Simulation summary

Formula & Space group & Case & Method & Remark & ¹⁴N isotropic hyperfine coupling constant [MHz] & ¹⁴N anisotropic hyperfine constant b (A∥ = a + 2b) [MHz] \\
\hline
Si₂N₂O & Cmc2₁, orthorhombic & Hᵢ, charge 0, spin 1/2, about Cs symmetry, nucleus: N with 3 Si at 1.72 to 1.73 Å, 2.92 Å from the atom with the most spin, mean of 2 alike & r²SCAN on HSE06 geometries & this charge is never the stable one; in a test radical the isotropic part was over 25% off the all-electron value & 0.40 & 0.53 \\